## gas-phase reaction e + Zn(OSiH$_{3}$) → Zn⁺ + SiH$_{3}$O + 2e
ωB97M-V//ωB97X-D3(BJ) results
remark: not checked against measurements
0 K thermochemical limit for the reaction: 11.42 eV

## ion-pair production in the gas phase (e + Si(O)HBr → SiHBr⁺ + O⁻ + e)
PBE0-D3(BJ)//ωB97X-D3(BJ) results
remark: not checked against measurements
0 K thermochemical limit for the reaction: 13.37 eV

## dissociative electron attachment to gas-phase SnH(OH)3 yielding Sn(OH)3⁻ + H
B2GP-PLYP-D3(BJ)//ωB97X-D3(BJ) results
remark: not checked against measurements
0 K thermochemical limit for the reaction: -0.06 eV

## ionizing electron–Co(SiH$_{3}$)(CO)$_{2}$ collision in the gas phase that yields the Co(SiH$_{3}$)(CO) cation, a neutral CO fragment and 2 free electrons
B2GP-PLYP-D3(BJ)//ωB97X-D3(BJ) results
remark: not checked against measurements; a ground state's spin is unsure
0 K thermochemical limit for the reaction: 8.65 eV

## gas-phase electron-impact dissociative ionization e + MoH(CO) → Mo(CO)⁺ + H + 2e
r2SCAN-D4//ωB97X-D3(BJ) results
remark: not checked against measurements
0 K thermochemical limit for the reaction: 9.34 eV

## dissociative electron ionization of gaseous Si$_{2}$H$_{5}$(NiPr$_{2}$) to Si$_{2}$H$_{5}$, rearranged NiPr$_{2}$⁺ and 2e⁻, parent molecule: (diisopropylamino)disilane
ωB97M-V//ωB97X-D3(BJ) results
remark: not checked against measurements
0 K thermochemical limit for the reaction: 8.77 eV

## reaction SbO(OH)$_{2}$(g) + e⁻ → SbO(OH)⁺(g) + OH⁻(g) + e⁻
CCSD(T)//ωB97X-D3(BJ) results
remark: not checked against measurements
0 K thermochemical limit for the reaction: 9.89 eV

## gas-phase dissociative electron attachment e⁻ + ScCl2(OiPr) → ScCl(OiPr) + Cl⁻
B2GP-PLYP-D3(BJ)//ωB97X-D3(BJ) results
remark: not checked against measurements
0 K thermochemical limit for the reaction: 1.77 eV

## I atom elimination from YCl$_{2}$I upon gas-phase electron capture to leave the YCl$_{2}$⁻ anion
ωB97M-V//ωB97X-D3(BJ) results
remark: not checked against measurements
0 K thermochemical limit for the reaction: 2.22 eV

## reaction Mg(OH)$_{2}$(g) + e⁻ → Mg(OH)⁺(g) + OH⁻(g) + e⁻
CCSD(T)//ωB97X-D3(BJ) results
remark: not checked against measurements
0 K thermochemical limit for the reaction: 10.35 eV

## the gas-phase dissociative ionization e⁻ + MoF3Cl3 → MoF2Cl3⁺ + F + 2 e⁻
CCSD(T)//ωB97X-D3(BJ) results
remark: not checked against measurements; some of this molecule's thresholds have a large triples correction
0 K thermochemical limit for the reaction: 12.36 eV

## the gas-phase dissociative ionization e⁻ + GaHMe2 → GaHMe⁺ + CH3 + 2 e⁻
r2SCAN-D4//ωB97X-D3(BJ) results
remark: not checked against measurements
0 K thermochemical limit for the reaction: 9.52 eV

## ion-pair production in the gas phase (e + C$_{3}$H$_{6}$ → CH$_{3}$CCH$_{2}$⁺ + H⁻ + e), parent molecule: propene
CCSD(T)//ωB97X-D3(BJ) results
remark: not checked against measurements
0 K thermochemical limit for the reaction: 11.41 eV

## reaction GaH(OH)$_{2}$(g) + e⁻ → GaH(OH)⁺(g) + OH⁻(g) + e⁻
PBE0-D3(BJ)//ωB97X-D3(BJ) results
remark: not checked against measurements
0 K thermochemical limit for the reaction: 10.03 eV

## the gas-phase dissociative electron attachment e⁻ + GeMe(OH)3 → Ge(OH)3 + CH3⁻
B2GP-PLYP-D3(BJ)//ωB97X-D3(BJ) results
remark: not checked against measurements
0 K thermochemical limit for the reaction: 3.50 eV

## the gas-phase dissociative ionization e⁻ + AlCl3(CO) → AlCl3 + CO⁺ + 2 e⁻
r2SCAN-D4//ωB97X-D3(BJ) results
remark: not checked against measurements
0 K thermochemical limit for the reaction: 14.40 eV